First-principles data

Tetrakis(tert-butoxo)hafnium adsorbed on a full inhibitor layer of butanal (bound by butanal → C4H7O* + ½ H2; 3.8 per nm²), less one molecule per cell, on bare (0001) face of ruthenium (lateral cell area: 1.57 nm²) was studied in r2SCAN+rVV10 (remark: not checked against measurements; the inhibitors move aside, over an unknown barrier), where its molecular adsorption energy (negative if bound) equals -1.27 eV.

Within optB88-vdW//r2SCAN+rVV10, AlCl3 adsorbed on a full inhibitor layer of aniline (bound by aniline → C6H6N* + ½ H2; 2.0 per nm²) on bare (110) face of tungsten (lateral cell area: 1.48 nm²) (remark: not checked against measurements) is found to have a molecular adsorption energy (negative if bound) of -2.50 eV.

Within rev-vdW-DF2//r2SCAN+rVV10, tricarbonyl(trimethylenemethane)ruthenium adsorbed on a full inhibitor layer of (tert-butyl)(dimethylamino)dimethylsilane (bound by SiMe2(tBu)(NMe2) + H* → SiC6H15* + C2H7N; 2.1 per nm²), less one molecule per cell, on a-SiO₂ with a surface OH coverage of 4.1 per nm² (lateral cell area: 1.45 nm²) (remark: not checked against measurements; one patch of a glass that a learned potential made; the slab has a lower form) is found to have a molecular adsorption energy (negative if bound) of -0.56 eV.

Within HSE06-D3(BJ)//r2SCAN+rVV10, WCl5 adsorbed on a full inhibitor layer of acetylacetone (enol) (bound by Hacac + OH* → C5H7O2* + H2O; 3.6 per nm²) on a-Al₂O₃ with a surface OH coverage of 7.2 per nm² (lateral cell area: 1.11 nm²) (remark: not checked against measurements; one patch of a glass that a learned potential made; the slab has a lower form) is found to have a molecular adsorption energy (negative if bound) of -0.74 eV.

Within optB88-vdW//r2SCAN+rVV10, 1,2-ethanedithiol adsorbed on a-HfO₂ with a surface OH coverage of 6.7 per nm² (lateral cell area: 1.19 nm²) (remark: not checked against measurements; one patch of a glass that a learned potential made) is found to have a molecular adsorption energy (negative if bound) of -1.27 eV.

(cyclopentadienyl)trimethoxohafnium adsorbed on β-Si₃N₄(0001) surface terminated with 6.0 OH nm⁻² and 6.0 NH nm⁻² (lateral cell area: 1.50 nm²) was studied in rev-vdW-DF2//r2SCAN+rVV10 (remark: not checked against measurements; the slab has a lower form), where its molecular adsorption energy (negative if bound) equals -1.02 eV.

Within r2SCAN+rVV10, tricarbonyl(2,3-dimethylbutadiene)ruthenium adsorbed on a full inhibitor layer of butylphosphonic acid (bound by BuPO3H2 → PC4H10O3* + ½ H2; 5.4 per nm²), less one molecule per cell, on bare (111) face of copper (lateral cell area: 1.48 nm²) (remark: not checked against measurements; the reference layer relaxed to a lower form) is found to have a molecular adsorption energy (negative if bound) of -0.49 eV.

Dicarbonyl(methylcyclopentadienyl)(nitrosyl)molybdenum adsorbed on a full inhibitor layer of butanethiol (bound by BuSH → C4H9S* + ½ H2; 5.9 per nm²), less one molecule per cell, on bare (110) face of molybdenum (lateral cell area: 1.54 nm²) was studied in optB88-vdW//r2SCAN+rVV10 (remark: not checked against measurements; it binds more strongly between the inhibitors), where its molecular adsorption energy (negative if bound) equals -0.58 eV.